First-principles data

Zr2Mn2Zn6CuHg [R3m], 1 + 1 superlattice | PBEsol | formation energy per atom: -0.09 eV atom⁻¹
Zr2Ir4SnSi [C2/m], 2 + 2 superlattice | PBEsol | formation energy per atom: -0.68 eV atom⁻¹